Simulation summary

crystal	system	method	Si–Si distance for the bond formed in the reaction, in the product [Å]	F-Si bond length of the newly formed bond in the product [Å]
otherwise H-covered Si(001)-2×1	reaction SiF4(g) → SiF3* + F* (dissociative adsorption) at neighbouring atoms of two dimers in one row (bare Si and bare Si), 2.36 nm² cell	r2SCAN+rVV10	2.32	1.61